formula	system	functional	remark	result
NH$_3$-facilitated water attack on cluster-modeled SiGe (SiH$_3$-GeH$_3$) with Si-Ge bond rupture in an aqueous medium	3 further explicit waters, etchant at 1 mol/L, direct path with no adduct	ωB97M-V/C-PCM//B3LYP-D4	this method missed its lab check; ωB97M-V's barriers for Ge and SiGe are far above those from measured etch rates	largest free energy barrier at 25 °C measured from the reactants or any preceding minimum 72.3 kJ/mol; log10 of the reaction rate per bond in 1/s from the Eyring equation at 25 °C with 1 M etchant 0.1
wet-etch step in which HF$_2$⁻, with NH$_4$⁺ present, breaks the Si-Si bond of SiH-Si at a corner of a ten-atom silicon cluster terminated by H (cluster model of the (111) Si face), in aqueous solution	3 further explicit waters, etchant at 1 mol/L, its parts already together, an alternative to the lowest path found, direct path with no adduct	r2SCAN-D4/SMD//B3LYP-D4	this method missed its lab check	largest free energy barrier at 25 °C measured from the reactants or any preceding minimum 127.6 kJ/mol
germanium-silicon bond oxidation by an aqueous etchant of H$_2$O$_2$ plus NH$_3$ in the GeH(SiH$_3$)$_2$-SiH$_3$ cluster used to model SiGe	3 further explicit waters, etchant at 1 mol/L, its parts already together, an alternative to the lowest path found, multistep oxidation	ωB97M-V/C-PCM//B3LYP-D4	this method missed its lab check; ωB97M-V's barriers for Ge and SiGe are far above those from measured etch rates	largest free energy barrier at 25 °C measured from the reactants or any preceding minimum 84.2 kJ/mol
OH⁻-mediated Ti–O bond scission in the TiO$_2$ model cluster Ti(OH)F$_2$-OTi(OH)$_3$ in water	3 further explicit waters, etchant at 1 mol/L, hydrolysis	LC-ωPBE-D3(BJ)/SMD//B3LYP-D4	this method missed its lab check; the metal has fewer neighbors than in many solids, so may react far more easily than its film; the metal may hold too few waters; ωB97M-V's barriers on metals are below measured ones; forms with a further bridge, which can be much lower, were left out	largest free energy barrier at 25 °C measured from the reactants or any preceding minimum 36.4 kJ/mol; log10 of the reaction rate per bond in 1/s from the Eyring equation at 25 °C with 1 M etchant 6.4
Sn–O bond cleavage in the Sn(OH)$_3$–OGa(OH)$_2$(H$_2$O) cluster (model of oxides of In, Ga, Zn or Sn such as IGZO or ITO) by aqueous HF$_2$⁻	3 further explicit waters, etchant at 1 mol/L, a path on which the metal first binds the new group	ωB97M-V/C-PCM//B3LYP-D4	this method missed its lab check; the metal has fewer neighbors than in many solids, so may react far more easily than its film; the metal may hold too few waters; ωB97M-V's barriers on metals are below measured ones; forms with a further bridge, which can be much lower, were left out	largest free energy barrier at 25 °C measured from the reactants or any preceding minimum 39.1 kJ/mol; log10 of the reaction rate per bond in 1/s from the Eyring equation at 25 °C with 1 M etchant 5.9
Ge–Si bond-breaking reaction in the etching of SiGe by aqueous OH⁻ with N(CH$_3$)$_4$⁺, modeled by the GeH(SiH$_3$)$_2$-SiH$_3$ cluster	3 further explicit waters, etchant at 1 mol/L, its parts already together, an alternative to the lowest path found, associative path	ωB97M-V/C-PCM//B3LYP-D4	this method missed its lab check; the vibrations don't confirm a saddle; ωB97M-V's barriers for Ge and SiGe are far above those from measured etch rates	largest free energy barrier at 25 °C measured from the reactants or any preceding minimum 120.8 kJ/mol
cleavage of the Al–P bond by HBr in water for the AlCl2(H2O)-PH2 cluster model of AlP	3 extra explicit H2O, [preassociated etchant] = 1 M, via initial coordination of the entering group to the metal	ωB97M-V/C-PCM//B3LYP-D4	this method missed its lab check; the metal has fewer neighbors than in many solids, so may react far more easily than its film; the metal may hold too few waters; ωB97M-V's barriers on metals are below measured ones	largest free energy barrier at 25 °C measured from the reactants or any preceding minimum 46.0 kJ/mol; log10(k$_{Eyring}$/s⁻¹) per bond at 25 °C with 1 mol/L pre-associated etchant 4.7
Hf-O bond breaking by F⁻(aq) in HfO$_2$ modeled as a HfF$_3$-OHf(OH)$_3$ cluster	3 further explicit waters, etchant at 1 mol/L, an alternative to the lowest path found, a path on which the metal first binds the new group	r2SCAN-D4/SMD//B3LYP-D4	this method missed its lab check; the metal has fewer neighbors than in many solids, so may react far more easily than its film; the metal may hold too few waters; ωB97M-V's barriers on metals are below measured ones; forms with a further bridge, which can be much lower, were left out	largest free energy barrier at 25 °C measured from the reactants or any preceding minimum 67.5 kJ/mol